Simulation summary

PBE run on titanium tungsten vanadium silicide TiW2VSi4 (Pmm2) finished: calculated energy gap = 0.00 eV
PBEsol run on intermetallic Ag4PdNiSn2 (Pm), +1% biaxial strain in the (001) plane finished: density of states N(E) averaged over approximately E_F ± 0.2 eV = 0.410 states/eV per atom, strain energy per atom = 0.675 meV atom⁻¹, mean in-plane stress (negative in compression) = 1.363 GPa
GFN1-xTB (tight binding) run on hafnium zirconium selenide HfZr3Se8 (P-3m1), +1.6% biaxial strain in the (0001) plane, other dimensions held (remark: doubtful: it relaxed to a cell whose proportions differ from the given one's by over 8%) finished: strain energy per atom = 4.314 meV atom⁻¹, mean in-plane stress (negative in compression) = 1.679 GPa
LDA run on intermetallic Co2NiPtCu4 (P4mm) finished: net magnetic moment μ = 0.48 Bohr magnetons per atom
MACE-MPA-0 (machine-learned potential) run on L12 Pd3Sn (Pm-3m) (remark: without LO-TO splitting) finished: maximum zone-center phonon frequency (no LO-TO splitting) = 189 cm-1
PBE run on Ge3Si3N8 (P-6) finished: calculated smallest direct gap = 3.007 eV
rigid-ion Morse (force field) run on cobalt zinc oxide CoZnO2 (Cm), -1% biaxial strain in the (001) plane finished: strain energy per atom = 1.192 meV atom⁻¹, mean in-plane stress (negative in compression) = -1.636 GPa
PBEsol run on CsSbP2O8 (P-3) finished: softest optical mode frequency at q = 0 (negative if unstable) = 53.25 cm-1, orientationally averaged electronic relative permittivity ε_r,∞ = 2.826, directionally averaged long-wavelength refractive index = 1.681, birefringence (n_e − n_o) = 0.003
r²SCAN run on MnGa4 (Im-3m), -1.2% biaxial strain in the (001) plane (remark: doubtful) finished: density of states N(E) averaged over approximately E_F ± 0.4 eV = 0.237 states/eV per atom, strain energy per atom = 3.068 meV atom⁻¹
MACE-MPA-0 (machine-learned potential) run on SiGe (I-4m2) finished: formation energy = 0.30 eV atom⁻¹
HSE06 run on TiSnTeSSe2, nanosheet (remark: doubtful: the step to a band edge, which was taken from another method's bands, may not hold here) finished: calculated energy gap = 0.31 eV
HSE03 run on GeSiC2 (P63mc), on the lattice of TiSiC2 finished: calculated energy gap = 2.56 eV
PBE+SOC run on CaHI, sheet, on the lattice of CaHBr finished: conduction-band effective mass = 0.43 m₀
SCAN run on tantalum germanide TaGe (P6_3/mmc) finished: density of states N(E) averaged over approximately E_F ± 0.2 eV = 0.782 states/eV per atom, average band velocity magnitude at E_F = 4.202 10⁵ m/s
LDA run on β-quartz SiO2 finished: calculated energy gap = 6.99 eV; vs experiment: SiO2 (phase not stated): band gap 9.1 eV (298 K)
PBEsol run on CO2 (Ima2), -2% biaxial strain in the (010) plane finished: a-axis lattice constant = 8.428 angstrom, cell parameter along the b axis = 6.565 angstrom, cell length c = 3.956 angstrom, calculated density = 2.671 g cm⁻³, average nearest-neighbor distance = 1.378 angstrom, shortest C–X distance (X in the first shell) = 1.371 angstrom; vs experiment: unstrained CO2 (solid, Pa-3): density 1.6 g/cm³ (solid CO2, low temperature)